- amorphous indium-zinc oxide (1:5 In:Zn), O atom (neighbours Zn at 1.94 Å (which has 3 O), Zn at 1.98 Å (4 O), Zn at 2.05 Å (4 O), Zn at 2.25 Å (3 O); 2.91 Å from the defect) at an O vacancy (charge 0; the missing O was bonded to 1 In and 3 Zn; nearest metals Zn at 1.5 Å, Zn at 2.0 Å, Zn at 2.4 Å, In at 2.5 Å and Zn at 3.1 Å), 1 eV broadening applied, energy calibrant: measured ZnO peak: r2SCAN with a full core hole (remark: such values missed their lab check; a learned potential made the glass) O K-edge absorption onset at a cross section of 0.25 Mb 531.40 eV, centroid energy of the O K-edge absorption spectrum between 528 and 548 eV 538.20 eV, position of the 1st of 2 absorption peaks at the O K edge 534.6 eV, hν at the 2nd of 2 O K-edge absorption maxima 537.8 eV
- interstitial O2 in an amorphous In–Ga–Zn oxide with atomic ratio In:Ga:Zn = 1:3:6, averaged over void-adjacent sites: HISS (remark: a learned potential made the glass; not checked against measurements; only 4 of 8 sites gave a value; it may sooner change its charge at most sites; a lower hop is often missed; one hop doesn't show how mobile it is; the sites that gave a value needn't be typical) lowest barrier for an elementary O2 migration step at charge 0 2.00 eV